r2SCAN molecular dynamics gives the recoil ejection of Si from the surface of Cl-Si(100)(2×1) with one Si-Cl bond on each dimer atom (θ = 0° kick along the outward normal to Si, 13.44 eV, anchored by 4 Si-Si bonds, 3.15 Å below the highest atom, 1.18 nm² cell, 0 K, single trajectory) a normal component of the Si kinetic energy after 59.55 fs of 1.57 eV, a normal component of the Si kinetic energy after 75.25 fs of 1.37 eV, a normal component of the Si kinetic energy after 93.17 fs of 0.98 eV, a normal component of the Si kinetic energy after 114.98 fs of 0.62 eV, a normal component of the Si kinetic energy after 142.18 fs of 0.49 eV and a normal component of the Si kinetic energy after 170.3 fs of 0.36 eV.